Relaxed structures from a DFT study of these cases:
- N on O's site with added F near the interface of amorphous SiO2 on amorphous InGaZnO4
- N on O's site near the interface of amorphous SiO2 on amorphous InGaZnO4

They can include metastable forms and reference structures, such as a clean host or a free molecule. Learned potentials proposed many of the starting structures, and made any amorphous part.

A periodic cell (Ga20In20NO149Si35Zn20, charge +4, net moment 1 μB), relaxed in r2SCAN:
245
Lattice="11 0 0 0 11 0 0 0 26.3236" pbc="T T T"
O 6.917 4.536 0.002
Si 9.42 10.043 0.121
O 7.758 10.064 0.242
O 4.76 10.288 0.172
Zn 8.882 2.079 0.307
O 6.825 1.903 0.415
O 10.01 0.533 0.464
Zn 0.58 5.783 0.494
O 1.68 7.455 0.534
O 2.044 2.443 0.627
O 4.696 3.669 0.616
Ga 6.316 0.165 0.702
O 2.062 10.352 0.734
In 5.474 5.785 0.974
O 9.676 6.051 0.976
O 6.723 7.486 1.168
O 10.112 9.049 1.201
In 0.887 0.883 1.483
O 9.274 3.309 1.771
Zn 3.038 3.65 1.922
In 8.721 7.559 1.901
Ga 1.059 8.691 1.89
O 1.229 4.788 2.16
O 6.146 10.902 2.496
Ga 10.794 3.719 2.699
O 4.351 5.452 2.704
Zn 4.753 9.434 2.665
O 2.824 8.623 2.806
Zn 8.034 2.592 2.953
O 0.52 2.093 3.126
O 0.086 7.536 3.119
O 0.766 10.356 3.06
O 6.296 2.999 3.424
O 3.516 2.622 3.511
O 8.267 8.627 3.624
Zn 3.725 7.08 3.661
Zn 7.685 10.439 3.694
Ga 5.546 4.617 3.867
O 7.066 5.68 3.863
Zn 0.916 5.938 3.853
O 8.718 1.094 3.956
In 5.203 1.344 3.981
Ga 2.31 10.042 4.078
O 4.003 10.665 4.079
O 5.272 8.191 4.173
O 10.374 4.541 4.36
In 10.76 0.765 4.577
Zn 6.953 7.494 4.848
In 10.07 8.302 4.785
O 2.485 6.339 4.972
Ga 2.739 2.317 5.132
In 8.462 4.941 5.206
O 6.543 0.137 5.257
O 1.76 0.779 5.378
Zn 5.237 9.654 5.519
O 4.849 4.662 5.575
O 1.74 9.18 5.575
O 9.937 10.149 5.661
O 8.634 6.955 5.784
O 1.87 3.738 5.941
O 4.425 1.936 6.047
In 8.109 1.258 6.12
O 0.173 6.984 6.093
O 7.403 3.309 6.198
Zn 10.958 3.737 6.221
O 10.126 1.961 6.295
Ga 3.167 5.098 6.255
Ga 1.844 7.607 6.447
Ga 5.549 3.417 6.867
O 6.268 8.325 6.868
O 4.009 10.046 7.024
O 9.48 4.821 7.208
In 1.941 10.627 7.194
O 3.186 6.696 7.44
Ga 9.912 6.706 7.411
Zn 10.022 9.939 7.596
Ga 4.656 0.703 7.659
O 3.673 4.03 7.834
Zn 4.571 8.207 7.776
O 8.155 10.751 7.833
O 5.955 1.957 8.113
O 6.31 4.772 8.12
O 9.217 8.259 8.143
Ga 7.433 8.953 8.127
Ga 8.031 4.057 8.228
Zn 10.375 1.772 8.332
O 1.593 8.753 8.254
O 0.299 0.094 8.447
O 2.955 1.167 8.407
Ga 2.409 2.935 8.645
O 8.546 2.332 8.702
O 0.556 3.336 8.716
O 0.292 6.261 8.762
O 5.807 10.562 8.889
Zn 4.673 5.177 9.028
Ga 7.268 0.902 9.06
In 2.131 7.121 9.452
Ga 10.689 4.778 9.62
O 4.334 7.965 9.706
O 8.763 5.119 9.765
O 7.268 8.305 9.945
Zn 0.937 9.738 9.996
N 6.448 3.149 10.334
O 2.921 3.065 10.412
O 3.46 5.734 10.456
In 4.773 9.897 10.5
O 5.451 3.658 10.574
Ga 7.905 6.598 10.568
O 7.639 0.42 10.837
O 2.684 10.233 11
O 10.398 10.386 10.985
O 1.346 8.008 11.228
In 2.81 1.252 11.29
O 0.423 4.993 11.329
Ga 4.701 6.91 11.341
In 8.532 9.516 11.255
O 4.938 0.823 11.477
O 6.361 5.983 11.494
O 9.639 2.442 11.614
Zn 2.342 4.455 11.551
O 9.041 7.411 11.776
Ga 10.565 0.856 12.078
In 7.757 2.01 12.163
O 4.72 8.611 12.222
O 1.111 1.771 12.316
In 0.061 6.886 12.47
Zn 10.589 3.793 12.664
In 2.548 8.943 12.914
Si 5.061 1.328 13.044
O 5.943 2.746 12.977
O 4.195 5.928 13.041
O 7.537 9.482 13.152
In 5.912 4.829 13.3
O 3.55 1.622 13.431
O 2.22 4.32 13.531
O 9.802 10.988 13.567
O 9.972 5.441 13.654
O 1.931 6.986 13.675
Zn 8.476 7.849 13.764
Ga 5.709 9.186 13.763
O 5.878 0.207 13.856
O 10.364 8.376 13.856
O 1.284 10.235 13.881
Si 2.882 5.731 14.055
O 8.201 1.997 14.267
In 1.789 2.27 14.321
O 10.76 2.786 14.329
Si 10.782 9.873 14.31
Zn 7.842 0.056 14.395
O 6.482 7.599 14.463
O 4.001 9.233 14.621
Si 9.416 2.57 15.207
O 6.462 5.066 15.176
Si 9.691 5.425 15.264
O 8.577 6.628 15.494
O 3.429 5.643 15.561
Si 6.915 6.537 15.628
O 9.008 4.042 15.738
O 10.377 10.024 15.88
O 0.039 5.699 16.086
Si 4.017 9.621 16.224
O 2.04 2.027 16.252
O 9.745 1.554 16.41
O 5.428 10.412 16.381
O 7.91 10.772 16.473
O 2.764 10.502 16.673
Si 9.529 0.009 16.83
O 4.4 3.655 16.972
Si 3.533 5.013 17.076
O 6.496 6.997 17.087
O 4.181 8.308 17.124
Si 6.505 0.129 17.327
Si 2.445 0.958 17.359
O 6.251 1.722 17.357
O 2.018 4.794 17.59
Si 0.558 5.497 17.614
Si 4.955 2.513 17.983
Si 5.171 7.346 17.968
O 4.314 5.984 18.114
O 3.786 1.411 18.168
O 0.66 6.982 18.245
O 1.25 0.79 18.419
O 10.513 4.577 18.431
O 9.846 10.746 18.364
O 6.58 10.501 18.799
Si 10.864 0.708 19.221
O 10.055 2.099 19.315
O 5.777 8.03 19.308
O 5.41 3.172 19.382
O 2.672 8.11 19.59
Si 10.333 3.627 19.733
Si 1.215 7.404 19.698
Si 5.932 9.541 19.94
O 4.411 9.952 20.307
O 3.182 4.059 20.432
O 0.229 8.456 20.43
O 0.697 3.569 20.583
O 1.382 6.072 20.586
O 0.161 0.085 20.663
Si 4.763 3.892 20.671
O 9.115 4.188 20.657
O 5.349 5.392 20.882
Si 3.378 8.84 20.861
Si 1.811 4.601 21.07
O 6.766 9.672 21.306
Si 0.647 9.721 21.368
O 2.234 9.631 21.676
O 4.095 7.68 21.758
O 5.021 3.011 22.002
Si 5.055 6.422 22.095
Si 8.854 3.981 22.236
O 7.6 3.014 22.505
O 6.493 6.984 22.53
O 1.936 4.684 22.68
O 6.149 0.817 22.827
O 10.941 9.678 22.8
Si 6.833 10.353 22.797
O 10.247 3.461 22.877
O 8.938 8.008 22.873
Si 6.169 2.415 22.964
O 8.561 5.383 23.046
O 8.426 10.585 23.081
O 4.396 5.546 23.318
Si 7.899 6.854 23.264
Si 9.499 9.432 23.417
Si 2.956 5.028 23.869
O 6.174 9.442 23.945
Si 10.636 3.419 24.442
O 5.838 2.844 24.511
O 0.778 2.291 24.686
O 2.404 6.291 24.747
O 3.033 3.656 24.759
O 7.676 6.894 24.886
O 9.75 9.419 25.014
O 3.036 0.875 25.107
O 9.158 3.127 25.119
O 2.958 9.035 25.058
O 10.959 4.856 25.163
Si 2.278 2.331 25.331
In 6.274 8.387 25.639
In 8.786 5.209 25.661
Si 2.857 7.527 25.692
Si 3.198 10.433 25.879
Si 5.988 3.201 26.074
O 4.41 7.221 26.163

A periodic cell (Ga20In20NO149Si35Zn20, charge +2, net moment 1 μB), relaxed in r2SCAN:
245
Lattice="11 0 0 0 11 0 0 0 26.3236" pbc="T T T"
Si 9.395 10.06 0.129
O 4.774 10.291 0.074
O 7.732 10.069 0.225
O 6.782 1.901 0.369
Zn 8.836 2.119 0.44
O 9.976 0.55 0.488
O 4.637 3.691 0.548
Zn 0.556 5.772 0.527
O 1.649 7.466 0.532
O 2.019 2.447 0.613
Ga 6.292 0.176 0.696
O 2.092 10.39 0.734
In 5.444 5.78 0.957
O 9.652 6.065 0.958
O 6.708 7.472 1.159
O 10.082 9.043 1.188
In 0.878 0.883 1.5
O 9.171 3.356 1.879
Zn 3.005 3.668 1.929
In 8.701 7.547 1.927
Ga 1.033 8.671 1.931
O 1.19 4.782 2.166
O 6.104 10.876 2.471
Ga 10.742 3.731 2.74
O 4.346 5.46 2.692
Zn 4.731 9.421 2.701
O 2.803 8.617 2.814
O 0.744 10.341 3.046
O 0.45 2.085 3.12
O 6.131 3.018 3.134
O 0.045 7.515 3.121
Zn 7.96 2.655 3.156
O 3.402 2.567 3.463
O 8.243 8.64 3.62
Zn 3.701 7.064 3.674
Zn 7.658 10.456 3.694
Ga 5.586 4.631 3.842
O 7.107 5.68 3.865
Zn 0.867 5.923 3.938
O 8.69 1.085 3.968
In 5.16 1.378 3.952
Ga 2.285 10.077 4.083
O 3.982 10.675 4.064
O 5.253 8.175 4.189
O 10.37 4.561 4.39
In 10.706 0.789 4.613
Zn 6.945 7.48 4.838
In 10.041 8.303 4.798
O 2.483 6.316 4.977
Ga 2.695 2.344 5.127
O 6.51 0.14 5.215
In 8.469 4.959 5.332
O 1.728 0.782 5.363
O 4.847 4.692 5.541
Zn 5.239 9.658 5.511
O 1.756 9.193 5.577
O 7.301 3.244 5.678
O 9.941 10.139 5.671
O 8.621 6.993 5.802
O 4.391 1.985 5.979
O 1.851 3.756 5.964
O 0.185 6.993 6.061
In 8.013 1.291 6.192
O 10.064 1.967 6.312
Zn 10.937 3.754 6.31
Ga 3.19 5.108 6.31
Ga 1.855 7.615 6.434
Ga 5.686 3.443 6.723
O 6.308 8.341 6.874
O 4.05 10.065 7.011
O 9.508 4.812 7.246
In 1.984 10.636 7.194
Ga 9.974 6.644 7.421
O 3.212 6.759 7.406
Ga 4.695 0.757 7.59
Zn 10.073 9.951 7.603
O 6.199 1.875 7.746
Zn 4.62 8.202 7.782
O 3.644 4.057 7.864
O 8.166 10.7 7.876
O 6.341 4.67 8.068
O 9.332 8.226 8.136
Ga 7.566 8.876 8.071
O 2.999 1.204 8.341
Zn 10.372 1.777 8.335
O 1.61 8.783 8.266
O 0.335 0.127 8.426
Ga 2.398 2.932 8.635
O 8.56 2.302 8.727
O 0.559 3.323 8.724
O 0.426 6.241 8.71
Ga 7.823 3.984 8.917
O 5.702 10.784 8.958
Ga 7.27 0.884 9.089
Zn 4.753 4.711 9.295
In 2.223 7.138 9.433
Ga 10.771 4.809 9.6
O 4.342 8.049 9.706
O 8.889 5.288 9.809
O 7.337 8.395 9.9
Zn 0.989 9.756 9.992
O 2.936 3.083 10.402
O 3.504 5.766 10.474
In 4.755 9.962 10.52
N 6.9 3.493 10.633
Ga 7.962 6.729 10.6
O 5.622 3.818 10.837
O 7.668 0.449 10.861
O 2.677 10.303 11.011
O 10.465 10.417 10.976
O 1.401 8.011 11.23
In 8.582 9.595 11.244
O 0.472 5.013 11.325
Ga 4.727 6.982 11.306
In 2.881 1.311 11.376
Zn 2.388 4.501 11.544
O 6.429 6.234 11.521
O 4.969 0.801 11.604
O 9.725 2.429 11.605
O 9.126 7.513 11.78
Ga 10.614 0.871 12.09
In 7.756 2.156 12.078
O 4.699 8.665 12.233
O 1.16 1.788 12.377
In 0.098 6.899 12.475
Zn 10.633 3.782 12.644
In 2.562 8.948 12.91
In 5.865 4.704 12.983
O 4.235 5.991 13.037
O 7.543 9.497 13.091
Si 5.086 1.276 13.178
O 5.956 2.644 13.221
O 2.316 4.314 13.532
O 3.554 1.518 13.551
O 9.99 5.43 13.621
O 9.851 10.954 13.557
O 1.947 6.979 13.694
Zn 8.487 7.906 13.767
Ga 5.699 9.207 13.769
O 10.396 8.348 13.92
O 1.318 10.21 13.928
O 5.874 0.129 13.992
Si 2.944 5.75 14.045
O 8.288 1.975 14.196
Zn 7.875 0.072 14.297
Si 10.813 9.855 14.332
In 1.827 2.304 14.362
O 10.81 2.842 14.373
O 6.515 7.75 14.567
O 3.973 9.214 14.645
O 6.47 5.101 14.852
Si 9.433 2.573 15.181
Si 9.662 5.409 15.216
O 8.554 6.607 15.448
Si 6.881 6.487 15.514
O 3.436 5.657 15.578
O 8.973 4.033 15.709
O 10.387 10.038 15.897
O 10.998 5.673 16.072
Si 3.998 9.569 16.241
O 1.987 1.952 16.293
O 9.733 1.569 16.411
O 5.382 10.384 16.459
O 7.898 10.775 16.454
Si 9.51 0.022 16.813
O 2.744 10.425 16.754
O 4.37 3.632 16.962
O 6.438 6.751 17.029
Si 3.507 4.996 17.071
O 4.197 8.228 17.098
Si 6.505 0.114 17.317
Si 2.427 0.899 17.394
O 6.235 1.708 17.355
O 1.983 4.761 17.564
Si 0.525 5.47 17.586
Si 5.181 7.253 17.924
Si 4.932 2.49 17.968
O 3.771 1.388 18.183
O 4.255 5.943 18.16
O 0.634 6.96 18.214
O 10.493 4.564 18.44
O 9.818 10.752 18.354
O 1.253 0.748 18.488
O 6.623 10.494 18.797
Si 10.835 0.687 19.231
O 5.831 7.989 19.229
O 10.041 2.088 19.332
O 5.388 3.16 19.365
O 2.652 8.091 19.545
Si 10.314 3.616 19.74
Si 1.198 7.386 19.657
Si 5.954 9.495 19.884
O 4.423 9.899 20.233
O 3.159 4.038 20.436
O 0.217 8.436 20.401
O 1.369 6.059 20.549
O 0.673 3.561 20.601
O 0.092 0.054 20.683
Si 4.742 3.868 20.657
O 9.1 4.178 20.672
Si 3.372 8.819 20.805
O 5.336 5.363 20.879
Si 1.791 4.598 21.063
O 6.755 9.623 21.274
Si 0.633 9.693 21.351
O 2.233 9.628 21.614
O 4.084 7.66 21.711
O 4.999 2.971 21.977
Si 5.038 6.405 22.08
Si 8.828 3.969 22.25
O 7.571 3.003 22.5
O 6.479 6.962 22.51
O 1.904 4.719 22.668
O 6.154 0.785 22.794
O 10.959 9.608 22.797
Si 6.846 10.321 22.755
Si 6.145 2.384 22.949
O 10.203 3.437 22.91
O 8.929 7.988 22.889
O 8.445 10.566 23.003
O 8.533 5.372 23.054
O 4.367 5.545 23.304
Si 7.872 6.846 23.275
Si 9.501 9.419 23.409
Si 2.922 5.042 23.865
O 6.219 9.399 23.908
O 5.79 2.821 24.482
Si 10.6 3.397 24.478
O 0.752 2.272 24.679
O 2.988 3.658 24.729
O 2.382 6.307 24.741
O 7.641 6.89 24.888
O 2.919 9.045 25.044
O 9.735 9.468 25.004
O 3.024 0.887 25.072
O 9.143 3.101 25.185
O 10.94 4.843 25.171
Si 2.252 2.331 25.324
In 8.756 5.2 25.674
Si 2.826 7.543 25.696
In 6.254 8.412 25.655
Si 3.191 10.449 25.856
Si 5.943 3.196 26.047
O 4.382 7.239 26.156
O 6.873 4.534 26.277

A periodic cell (Ga20In20NO149Si35Zn20, charge +3), relaxed in r2SCAN:
245
Lattice="11 0 0 0 11 0 0 0 26.3236" pbc="T T T"
Si 9.403 10.048 0.138
O 4.777 10.285 0.085
O 7.741 10.063 0.236
O 6.796 1.895 0.386
Zn 8.858 2.099 0.387
O 9.992 0.536 0.492
Zn 0.539 5.766 0.529
O 1.63 7.46 0.535
O 2.017 2.457 0.619
O 4.652 3.676 0.571
Ga 6.298 0.166 0.699
O 2.106 10.388 0.752
In 5.431 5.779 0.953
O 9.633 6.053 0.963
O 6.675 7.486 1.168
O 10.075 9.034 1.213
In 0.891 0.879 1.497
O 9.197 3.317 1.855
Zn 3.011 3.652 1.931
In 8.672 7.542 1.91
Ga 1.013 8.653 1.934
O 1.172 4.772 2.184
O 6.101 10.854 2.478
Ga 10.743 3.7 2.749
O 4.315 5.43 2.683
Zn 4.729 9.386 2.691
O 2.789 8.586 2.818
O 0.471 2.067 3.137
Zn 7.966 2.579 3.065
O 0.037 7.499 3.138
O 0.746 10.326 3.053
O 6.157 2.97 3.195
O 3.421 2.556 3.48
O 8.222 8.591 3.638
Zn 3.684 7.036 3.674
Zn 7.642 10.408 3.689
Ga 5.539 4.585 3.827
O 7.056 5.642 3.866
Zn 0.86 5.902 3.912
O 8.693 1.04 3.951
In 5.156 1.332 3.966
Ga 2.283 10.024 4.089
O 3.979 10.631 4.075
O 5.235 8.143 4.194
O 10.342 4.52 4.414
In 10.723 0.729 4.587
In 10.018 8.258 4.809
Zn 6.918 7.441 4.858
O 2.454 6.297 4.983
Ga 2.688 2.303 5.127
O 6.506 0.104 5.235
In 8.413 4.897 5.283
O 1.729 0.743 5.372
O 4.81 4.626 5.524
Zn 5.219 9.626 5.52
O 1.714 9.151 5.581
O 9.912 10.108 5.672
O 7.299 3.176 5.815
O 8.602 6.918 5.81
O 4.381 1.921 6.001
O 1.832 3.715 5.964
In 8.068 1.218 6.138
O 0.146 6.943 6.096
O 10.093 1.923 6.3
Zn 10.913 3.708 6.276
Ga 3.16 5.072 6.281
Ga 1.819 7.577 6.45
Ga 5.623 3.388 6.748
O 6.272 8.306 6.879
O 4.009 10.029 7.02
In 1.946 10.6 7.198
O 9.391 4.764 7.292
Ga 9.904 6.632 7.431
O 3.18 6.707 7.422
Ga 4.654 0.71 7.623
Zn 10.036 9.902 7.606
O 3.649 4.018 7.833
Zn 4.576 8.176 7.78
O 8.151 10.698 7.849
O 6.028 1.923 7.954
O 6.352 4.746 7.972
Ga 7.473 8.897 8.113
O 9.245 8.206 8.152
Zn 10.367 1.743 8.335
O 1.588 8.739 8.273
O 0.3 0.076 8.439
O 2.959 1.157 8.385
Ga 2.402 2.913 8.637
Ga 7.974 4.071 8.565
O 8.538 2.295 8.657
O 0.55 3.306 8.725
O 0.356 6.219 8.729
O 5.758 10.625 8.904
Ga 7.243 0.879 9.045
Zn 4.768 4.876 9.136
In 2.194 7.095 9.442
Ga 10.767 4.774 9.646
O 4.335 7.997 9.716
O 8.859 5.215 9.861
O 7.292 8.351 9.951
Zn 0.972 9.724 10.003
O 2.951 3.068 10.396
N 6.898 3.468 10.384
O 5.714 3.682 10.545
O 3.541 5.717 10.453
In 4.772 9.918 10.511
Ga 7.95 6.683 10.628
O 7.673 0.476 10.823
O 2.695 10.261 11.019
O 10.451 10.398 10.998
O 1.4 7.995 11.224
In 8.557 9.592 11.245
In 2.871 1.279 11.326
O 0.505 5.019 11.34
Ga 4.736 6.936 11.324
O 4.979 0.815 11.521
O 6.411 6.066 11.529
O 9.774 2.458 11.568
Zn 2.424 4.467 11.556
O 9.099 7.499 11.797
In 7.81 2.202 12.007
Ga 10.619 0.872 12.088
O 4.742 8.633 12.233
O 1.176 1.761 12.367
In 0.096 6.912 12.48
Zn 10.674 3.801 12.661
In 2.579 8.953 12.914
O 5.969 2.745 13.03
O 4.229 5.96 13.048
Si 5.113 1.339 13.08
O 7.555 9.528 13.117
In 5.921 4.802 13.249
O 3.596 1.617 13.474
O 2.281 4.324 13.538
O 9.857 -0.001 13.577
O 9.998 5.455 13.633
O 1.956 6.996 13.689
Zn 8.505 7.927 13.779
Ga 5.727 9.235 13.77
O 5.894 0.211 13.922
O 10.405 8.383 13.899
O 1.33 10.231 13.917
Si 2.92 5.748 14.056
O 8.279 2.053 14.151
Zn 7.878 0.138 14.3
In 1.841 2.279 14.347
Si 10.823 9.885 14.333
O 10.824 2.842 14.353
O 6.529 7.702 14.514
O 4.006 9.243 14.63
O 6.463 5.123 15.121
Si 9.441 2.603 15.16
Si 9.7 5.442 15.238
O 8.597 6.648 15.481
O 3.443 5.661 15.574
Si 6.933 6.569 15.612
O 9.006 4.063 15.707
O 10.402 10.052 15.898
O 0.044 5.699 16.076
Si 4.016 9.612 16.232
O 2.021 2.001 16.283
O 9.726 1.583 16.375
O 5.412 10.415 16.412
O 7.907 10.796 16.444
O 2.76 10.477 16.715
Si 9.518 0.041 16.807
O 4.389 3.65 16.97
Si 3.538 5.02 17.078
O 6.516 6.97 17.094
O 4.194 8.285 17.113
Si 6.514 0.136 17.314
Si 2.442 0.939 17.387
O 6.248 1.73 17.356
O 2.019 4.804 17.591
Si 0.559 5.508 17.603
Si 4.949 2.512 17.981
Si 5.189 7.334 17.96
O 4.325 5.976 18.126
O 3.786 1.408 18.185
O 0.663 7 18.223
O 9.822 10.786 18.348
O 10.512 4.603 18.438
O 1.254 0.779 18.46
O 6.604 10.508 18.79
Si 10.844 0.72 19.223
O 10.052 2.123 19.314
O 5.786 8.035 19.299
O 5.405 3.181 19.377
O 2.674 8.132 19.57
Si 10.323 3.65 19.736
Si 1.221 7.419 19.674
Si 5.946 9.548 19.923
O 4.424 9.962 20.294
O 3.166 4.045 20.426
O 0.229 8.461 20.414
O 0.679 3.588 20.596
O 1.396 6.084 20.553
O 0.107 0.085 20.671
Si 4.748 3.891 20.666
O 9.107 4.209 20.666
Si 3.378 8.861 20.842
O 5.32 5.395 20.883
Si 1.805 4.616 21.06
O 6.78 9.678 21.289
Si 0.633 9.727 21.359
O 2.228 9.661 21.643
O 4.082 7.696 21.746
O 5.007 3.003 21.991
Si 5.036 6.433 22.091
Si 8.837 3.993 22.245
O 7.582 3.024 22.496
O 6.484 6.984 22.507
O 1.923 4.721 22.666
O 6.153 0.814 22.817
O 10.945 9.653 22.798
Si 6.843 10.351 22.784
O 10.217 3.462 22.899
O 8.929 8.008 22.897
Si 6.156 2.413 22.957
O 8.538 5.389 23.065
O 8.436 10.588 23.068
O 4.376 5.569 23.321
Si 7.873 6.865 23.276
Si 9.502 9.434 23.428
Si 2.931 5.051 23.869
O 6.192 9.419 23.915
O 5.814 2.847 24.495
Si 10.609 3.41 24.465
O 0.759 2.286 24.678
O 2.998 3.671 24.742
O 2.37 6.311 24.741
O 7.629 6.901 24.892
O 9.757 9.446 25.022
O 3.027 0.894 25.088
O 2.911 9.049 25.054
O 9.143 3.108 25.159
O 10.937 4.85 25.174
Si 2.258 2.342 25.327
In 6.229 8.412 25.648
In 8.752 5.206 25.653
Si 2.81 7.545 25.698
Si 3.193 10.451 25.863
Si 5.96 3.197 26.063
O 4.364 7.238 26.166
O 6.886 4.535 26.311

A periodic cell (Ga20In20NO149Si35Zn20, charge +5), relaxed in r2SCAN:
245
Lattice="11 0 0 0 11 0 0 0 26.3236" pbc="T T T"
Si 9.386 10.019 0.124
O 4.69 10.184 0.06
Zn 8.834 2.034 0.342
Zn 0.574 5.67 0.345
O 7.73 10.031 0.306
O 6.767 1.836 0.376
O 9.986 0.492 0.512
O 1.605 7.373 0.518
Ga 6.212 0.106 0.576
O 2.01 2.341 0.598
O 4.676 3.604 0.622
O 2.025 10.255 0.74
O 9.681 5.896 0.927
In 5.456 5.732 0.972
O 6.698 7.427 1.139
O 10.087 8.966 1.151
In 0.871 0.818 1.514
In 8.731 7.422 1.811
Ga 0.945 8.626 1.813
O 9.147 3.197 1.872
Zn 3.008 3.561 1.877
O 1.191 4.673 2.048
O 5.91 10.79 2.362
Zn 4.568 9.297 2.594
Ga 10.72 3.664 2.658
O 4.29 5.305 2.674
O 2.703 8.405 2.791
Zn 7.97 2.354 3.047
O 0.017 7.483 3.124
O 0.69 10.287 3.06
O 0.448 2.047 3.163
Zn 7.51 10.21 3.308
O 3.347 2.544 3.546
O 6.218 2.761 3.514
O 8.26 8.496 3.51
Zn 1.012 5.923 3.57
O 7.045 5.485 3.659
Zn 3.64 6.878 3.684
O 8.666 0.722 3.785
Ga 5.524 4.441 3.776
In 5.005 1.146 3.899
O 5.168 8.027 4.086
Ga 2.163 9.756 4.056
O 3.799 10.49 4.055
O 10.377 4.585 4.272
Zn 6.893 7.348 4.548
In 10.661 0.689 4.569
In 9.991 8.079 4.867
O 2.392 6.095 5.003
O 6.371 10.803 5.038
In 8.428 4.937 5.147
Ga 2.591 2.216 5.176
O 1.532 0.765 5.541
O 4.874 4.521 5.506
Zn 5.113 9.383 5.51
O 1.493 8.977 5.551
O 8.432 6.909 5.661
O 9.848 9.986 5.724
In 8.094 0.317 5.947
O 4.291 1.744 5.962
Zn 0.305 4.572 6.022
O 9.557 1.746 6.293
O 7.311 3.488 6.256
O 0.076 6.655 6.276
O 1.946 3.601 6.392
Ga 3.346 5.06 6.387
Ga 1.741 7.44 6.541
Ga 5.485 3.117 6.655
O 6.193 8.19 6.928
O 3.885 9.9 6.956
O 9.647 4.6 7.108
In 1.858 10.454 7.207
Ga 8.729 3.004 7.388
O 3.227 6.623 7.42
Ga 4.55 0.558 7.601
Zn 10.081 9.651 7.685
O 6.087 1.675 7.753
O 4.012 3.856 7.845
Ga 10.035 6.332 7.907
Zn 4.554 8.118 7.89
O 8.121 10.376 7.891
O 9.27 7.969 8.132
Ga 7.485 8.567 8.129
O 1.513 8.515 8.157
O 2.887 1.112 8.378
Ga 2.288 2.896 8.391
O 6.336 5.401 8.54
O 0.295 10.819 8.567
O 0.681 5.822 8.778
O 5.574 10.493 8.845
Ga 7.125 0.584 8.918
N 6.991 4.448 8.904
O 8.556 2.058 8.975
O 0.453 2.999 9.044
Zn 10.388 1.347 9.329
In 2.211 7.107 9.562
Zn 4.446 4.414 9.655
O 9.175 5.569 9.728
O 4.269 7.985 9.814
O 6.378 3.768 9.867
Ga 10.83 4.581 9.873
O 7.349 8.373 10.002
O 2.924 3.231 10.218
Zn 0.87 9.844 10.271
In 4.733 9.92 10.579
O 7.459 0.417 10.746
O 3.491 5.754 10.688
Ga 8.091 6.764 10.69
O 10.312 10.964 10.957
In 7.714 2.456 11.07
O 2.665 10.336 11.117
In 2.82 1.398 11.157
O 1.254 8.143 11.194
O 4.909 0.952 11.257
Ga 4.82 6.923 11.436
In 8.562 9.743 11.376
O 0.485 5.079 11.528
O 9.638 2.744 11.61
O 6.539 6.064 11.553
Zn 2.346 4.44 11.686
O 9.142 7.705 11.889
O 1.2 1.972 12.28
O 4.796 8.671 12.285
Ga 10.534 1.235 12.384
O 6.173 2.867 12.495
In 0.128 7.03 12.577
Si 5.181 1.534 12.78
Zn 10.484 4.027 12.858
In 2.633 9.09 13.023
O 3.724 2.079 13.183
O 4.405 5.957 13.153
In 6.145 4.806 13.29
O 7.577 9.685 13.254
O 9.829 0.071 13.611
O 2.285 4.466 13.64
O 2.105 7.099 13.606
O 5.8 0.385 13.71
O 9.957 5.66 13.747
Ga 5.767 9.337 13.824
Zn 8.557 8.095 13.936
O 1.342 10.42 13.909
O 10.482 8.507 13.982
Si 3.042 5.848 14.098
Zn 7.763 0.422 14.272
O 8.191 2.243 14.343
In 1.932 2.404 14.277
O 10.771 2.733 14.262
Si 10.858 10.028 14.395
O 6.581 7.775 14.551
O 4.053 9.338 14.669
O 6.595 5.177 15.166
Si 9.435 2.677 15.255
Si 9.744 5.61 15.375
O 3.486 5.822 15.637
O 8.63 6.79 15.642
Si 6.964 6.653 15.675
O 9.187 4.175 15.811
O 10.472 10.179 15.954
O 0.13 5.891 16.121
O 2.135 2.112 16.193
Si 4.076 9.738 16.274
O 5.488 10.539 16.349
O 9.812 1.684 16.466
O 7.957 10.899 16.502
O 2.807 10.601 16.709
Si 9.558 0.142 16.87
O 4.46 3.78 16.988
Si 3.566 5.12 17.12
O 6.482 7.023 17.137
O 4.243 8.44 17.189
Si 6.557 0.228 17.342
Si 2.479 1.074 17.354
O 6.289 1.82 17.391
O 2.047 4.846 17.601
Si 0.616 5.603 17.649
Si 4.993 2.619 17.994
Si 5.184 7.425 18.025
O 3.808 1.535 18.175
O 4.29 6.093 18.194
O 0.748 7.067 18.309
O 1.256 0.955 18.382
O 10.531 4.694 18.431
O 9.871 10.85 18.405
O 6.566 10.567 18.806
Si 10.898 0.822 19.232
O 10.058 2.197 19.334
O 5.438 3.269 19.401
O 5.804 8.09 19.365
Si 10.325 3.731 19.72
O 2.73 8.187 19.674
Si 1.267 7.495 19.767
Si 5.96 9.607 19.968
O 3.172 4.148 20.393
O 4.456 10.02 20.402
O 0.272 8.565 20.458
O 0.679 3.677 20.581
O 9.092 4.284 20.638
O 0.257 0.203 20.666
Si 4.743 3.958 20.677
O 1.406 6.176 20.685
O 5.34 5.444 20.946
Si 3.418 8.914 20.954
Si 1.815 4.673 21.073
O 6.823 9.7 21.322
Si 0.689 9.832 21.392
O 2.266 9.712 21.753
O 4.106 7.739 21.865
O 4.939 3.037 21.997
Si 8.811 4.007 22.199
Si 5.043 6.457 22.166
O 7.515 3.097 22.457
O 6.486 7.006 22.618
O 1.951 4.643 22.684
O 6.131 0.845 22.787
O 10.16 3.377 22.835
O 10.936 9.781 22.803
Si 6.844 10.395 22.802
Si 6.112 2.44 22.925
O 8.945 8.056 22.86
O 8.582 5.402 23.066
O 8.428 10.651 23.1
Si 7.931 6.889 23.273
O 4.383 5.555 23.381
Si 9.499 9.489 23.403
Si 2.957 4.947 23.885
O 6.199 9.505 23.983
Si 10.576 3.32 24.389
O 5.789 2.829 24.485
O 0.729 2.21 24.643
O 3.013 3.55 24.745
O 2.363 6.149 24.826
O 7.732 6.918 24.903
O 2.853 8.927 25.023
O 9.725 9.444 25.005
O 2.947 0.767 25.062
O 9.123 3.035 25.122
O 10.91 4.774 25.064
Si 2.224 2.235 25.291
In 8.75 5.14 25.572
In 6.233 8.327 25.602
Si 2.803 7.439 25.699
Si 3.114 10.331 25.826
Si 5.955 3.155 26.046
O 4.36 7.181 26.189
O 6.884 4.493 26.289
